Calculated properties

PbTi2SnO6 (space group No. 38), +3.6% equibiaxial strain in (001) by SevenNet-0 (machine-learned potential) → strain-induced change in total energy 15.20 meV/atom, direction-averaged in-plane stress σip (positive for tension) 4.932 GPa
B3P2Sb (space group No. 156), -0.75% equibiaxial strain in (0001) by revTPSS → strain-induced change in total energy 1.754 meV/atom, direction-averaged in-plane stress σip (positive for tension) -2.663 GPa
GaSb, +2.4% equibiaxial strain in (111) by LAK → strain-induced change in total energy 12.24 meV/atom, direction-averaged in-plane stress σip (positive for tension) 2.470 GPa
Ti8Mo2NiPt (space group No. 139), -1.5% equibiaxial strain in (100) by PET-OMAD-S (machine-learned potential) → strain-induced change in total energy 4.227 meV/atom, direction-averaged in-plane stress σip (positive for tension) -3.034 GPa
AlBN2 (space group No. 8), -1.5% equibiaxial strain in (001) by LDA → strain-induced change in total energy 7.100 meV/atom, direction-averaged in-plane stress σip (positive for tension) -8.663 GPa
Pt5Pd (space group Cmmm), +4.5% shear strain between [001] and [100] by EAM (force field) → strain-induced change in total energy 7.592 meV/atom, σ_shear 3.566 GPa
ordered In0.6Ga0.4P0.4Sb0.6 (space group No. 5), -1.6% equibiaxial strain in (010) by PBEsol → strain-induced change in total energy 3.716 meV/atom, direction-averaged in-plane stress σip (positive for tension) -1.345 GPa
KLaS2 (space group R-3m), +1.5% uniaxial strain along [1-100] by PBEsol → strain-induced change in total energy 1.349 meV/atom, uniaxial normal stress (compression negative) 1.030 GPa
HgBe4S5 (space group No. 119), -3% strain applied along the [110] axis by PBEsol → strain-induced change in total energy 4.012 meV/atom, uniaxial normal stress (compression negative) -2.602 GPa
Ga3Al3TeSe2S3 (space group No. 157), +2% biaxial strain parallel to (0001), zero out-of-plane strain by rVV10 → strain-induced change in total energy 6.905 meV/atom, direction-averaged in-plane stress σip (positive for tension) 2.114 GPa
ordered MgHf0.5Zr0.5N2 (space group No. 10), +2.4% equibiaxial strain in (010) by PET-OMat-S (machine-learned potential) → strain-induced change in total energy 16.21 meV/atom, direction-averaged in-plane stress σip (positive for tension) 9.208 GPa
luzonite-type In0.25Ga0.75N, +2% strain applied along the [110] axis by r2SCAN → strain-induced change in total energy 3.694 meV/atom, uniaxial normal stress (compression negative) 4.792 GPa
zinc-blende CdTe (space group F-43m), -1% biaxial strain in the (111) plane by CHGNet 0.3.0+D3(BJ) (machine-learned potential) → strain-induced change in total energy 0.160 meV/atom, direction-averaged in-plane stress σip (positive for tension) -0.052 GPa
InGaAl2P4 (space group Amm2), +1% biaxial strain in the (001) plane, other dimensions held by r2SCAN → strain-induced change in total energy 2.435 meV/atom, direction-averaged in-plane stress σip (positive for tension) 1.818 GPa
ordered MgSe0.5Te0.5 (space group No. 122), +2.4% biaxial strain parallel to (001), zero out-of-plane strain by vdW-DF-cx → strain-induced change in total energy 9.243 meV/atom, direction-averaged in-plane stress σip (positive for tension) 1.892 GPa
H6O2ICl (space group No. 160), -1% equibiaxial strain in (0001) by PET-MAD-S 1.6+D3(BJ) (machine-learned potential) → strain-induced change in total energy 0.296 meV/atom, direction-averaged in-plane stress σip (positive for tension) -0.341 GPa
MgZrZn (space group P4/nmm), +2.4% biaxial strain in the (001) plane by HSE12s (remark: doubtful) → strain-induced change in total energy 4.251 meV/atom
CsRb2At3 (space group No. 164), +1% equibiaxial strain in (0001) by LDA → strain-induced change in total energy 0.352 meV/atom, direction-averaged in-plane stress σip (positive for tension) 0.111 GPa
InGa5Bi6 (space group P3m1), -2% biaxial strain in the (0001) plane by PBEsol (remark: doubtful) → strain-induced change in total energy 6.482 meV/atom
Mn5Fe (space group No. 189), under +3.38% shear between [11-20] and [1-100] by PET-OMat-S (machine-learned potential) → strain-induced change in total energy 3.806 meV/atom, σ_shear 3.231 GPa
ZrAgGa2 (space group No. 123), +1.5% equibiaxial strain in (001) by PET-OMAD-S (machine-learned potential) → strain-induced change in total energy 2.737 meV/atom, direction-averaged in-plane stress σip (positive for tension) 1.590 GPa
PbHfO3 (space group No. 160), -0.75% equibiaxial strain in (0001) by LDA → strain-induced change in total energy 1.464 meV/atom, direction-averaged in-plane stress σip (positive for tension) -2.297 GPa
Ba2Ag2SeTeF2 (space group P4mm), -1.5% biaxial strain in the (100) plane by PBEsol → strain-induced change in total energy 3.075 meV/atom, direction-averaged in-plane stress σip (positive for tension) -1.476 GPa
CdIr2Sn2 (space group No. 164), +2% equibiaxial strain in (0001) by CHGNet 0.3.0 (machine-learned potential) → strain-induced change in total energy 2.722 meV/atom, direction-averaged in-plane stress σip (positive for tension) 0.625 GPa